Calculated properties

O vacancy close to the GaN(0001)/HfO2 interface, depth 3.7 Å in a-HfO2 from interface 1 with the Ga face (0001) of GaN, site with 3 Hf neighbours by hybrid DFT (HSE06) (remark: one site in one model; this method missed its lab check) => isotropic Hf-177 hyperfine coupling constant of the atom with the largest spin density, charge state +1 195.5 MHz